DFT results

W₂Mo₂S₇Se [Pm] by MS2 → electron effective mass 0.56 electron masses